DFT results

crystal, case, theory, remark, result
clean 2×1-reconstructed Si(001) surface, "band of the wag of SiH2 bonded to C and Ge (mixed with the rock of CH3 bonded to Si; one mode per cell) at the reacting site after the step SiH3CH3(g) → SiH2CH3* + H* (at neighbouring atoms of two dimers in one row (bare Si and bare Ge)), A_cell = 2.4 nm²", rev-vdW-DF2, not checked against measurements; the product may have lower forms, infrared band strength per cell for out-of-plane polarisation 6.0 km/mol
amorphous SiO2 with 4.1 OH/nm², "band of the twist of SiH2 bonded to I and O (one mode per cell) at the reacting site after the step O-H* + SiH2I2 → O-SiH2I* + HI, A_cell = 1.5 nm²", PBEsol, "not checked against measurements; one small patch, and a learned potential made the glass; the product may have lower forms; rough, from few k-points", total in-plane IR intensity per cell (both components added) 100 km/mol